DFT results

DFT (LDA) predicts that In<sub>8</sub>SeS<sub>5</sub> [P2/m, #10] has an In<sub>4</sub>Se<sub>3</sub>–In<sub>4</sub>S<sub>3</sub> mixing energy (Pnnm endmembers as reference) of 1.888 meV per atom.